First-principles data

isolated neutral Na–Ta atom pair, lowest electronic state found, relative to the separate atoms by scalar-relativistic ωB97M-V (remark: not checked against measurements; lacks spin-orbit coupling, which matters here) -> interatomic potential at 2.6 Å -0.279 eV